Calculated properties

Within r²SCAN+rVV10, the reaction Ru(C6H6)(chd) → Ru(chd)* + C6H6* (Ru(C6H6)(chd) = (benzene)(1,3-cyclohexadiene)ruthenium) at a full inhibitor layer of acetylacetone (enol) (bound by Hacac → C5H7O2* + ½ H2; 3.4 per nm²), less one molecule per cell, on clean TiN(100) surface (surface cell area 1.78 nm²) (remark: not checked against measurements; from a constrained structure, not a true saddle) is found to have a transition-state energy referenced to the reactants at infinite separation of 0.83 eV and an inhibitor-induced shift in transition-state energy (inhibited minus uninhibited surface, each at its best site) of 1.79 eV. the surface reaction HCN_ads → CH_ads + N_ads on single-crystal Ru(10-11) was studied in harmonic transition-state theory on optB88-vdW//rev-vdW-DF2 (remark: the same calculation in rev-vdW-DF2 missed its lab check on barriers), where its log10 of the forward rate constant in s⁻¹ at 200 °C equals 3.9, its log10 of the forward rate constant in s⁻¹ at 300 °C equals 5.6, its log10 of the forward rate constant in s⁻¹ at 400 °C equals 6.7, its common logarithm of the rate constant of the back reaction in s⁻¹ per site, at 300 °C and unit coverages equals -4.3 and its log10 γ at 300 °C, γ = reaction probability per gas-surface collision equals 0.0. Within r²SCAN on r²SCAN+rVV10 geometries, a surface Zn atom (bonded to 4 S; 3.9 Å below the surface's top heavy atom; one of 3 alike) of zinc-blende ZnS(110), with one H2S for each top Zn, a third of them split into SH and H (remark: the surface is metastable, as it has a lower form) is found to have a Q_Bader of Zn (ground state) of 0.94 e, a Bader charge of Zn with the core hole (hole charge included) of 1.43 e and a range (max − min) of Zn 2p3/2 shifts over like atoms in the initial-state approximation of 0.10 eV. V_O near the a-Al2O3/a-InGaZnO4 interface (d = 5.1 Å from interface 2 into a-InGaZnO4, first shell 2 In / 2 Zn) was studied in DFT (r2SCAN) (remark: one site in one model; a metastable level in HSE06; the glass itself may hold the carrier; not converged with the cell's size; the same calculation in HSE06 missed its lab check), where its (+1/0) charge transition level above the VBM of amorphous InGaZnO4 equals 1.14 eV. the gas-phase reaction Ir(hfac)(cod) → Ir(cod) + hfac (cod: 1,5-cyclooctadiene, hfac: hexafluoroacetylacetonato) was studied in ωB97M(2)//PBE0-D3(BJ) (remark: not checked against measurements), where its bond dissociation energy at 298 K (as an enthalpy) equals 544.6 kJ mol⁻¹. Within DFT (r2SCAN), an O atom (bonded to 1 In and 2 Ga at 1.84 to 2.21 Å) in amorphous In-Ga mixed oxide with a molar In-to-Ga ratio of 1:2 (pristine, quenched model 2) (remark: such values missed their lab check; a learned potential made the glass) is found to have a ¹⁷O quadrupole coupling constant (C_Q) of -2.89 MHz and a η (EFG) of 0.82. wurtzite Ga0.75Sc0.25N doped with 4.17% La on the cation sites (σ = 0, monodomain, single SQS configuration, Ga34Sc12La2N48) was studied in hybrid DFT (HSE06) (remark: not checked against measurements), where its e33 equals 1.58 C/m², its e31 equals -0.50 C/m², its e15 equals -0.30 C/m² and its piezoelectric modulus e31,f of a laterally clamped film equals -1.23 C/m². Within HSE06+D3(BJ)//r²SCAN+rVV10, a 4-atom Ni cluster on bare MgO(100) (lowest form found, unreacted with the surface) (remark: the same calculation in r2SCAN+rVV10 missed its lab check; the program warned about an electronic state) is found to have an energy gain per atom on clustering of isolated adatoms (positive if clustering is favourable) of 0.87 eV.